When LaGe (Pnma, no. 62) is calculated with r2SCAN, the avg. Bader charge (La) is 1.25 e and the avg. Bader charge (Ge) is -1.25 e.
When Ba2CaGa2P4 (C2/m) is calculated with r²SCAN+rVV10, the bulk modulus B0 is 51 GPa.